compound & functional & remark & energy at the lower step edge relative to the terrace [eV] \\
\hline
isolated Mn adatom at the A step of stepped Ag(111) (square microfacet) & DFT (PBEsol) & the adatom is metastable, as it's lower once it enters or rearranges the surface & -0.692 \\
a single Pt adatom at a close-packed step of Au(100) & r²SCAN+rVV10 & the adatom is metastable, as it's lower once it enters or rearranges the surface & -0.274 \\
Ag/Rh(100), single adatom at a close-packed step & RPBE & - & -0.189 \\
Fe/Pt(100), single adatom at a close-packed step & DFT (PBEsol) & - & -0.192 \\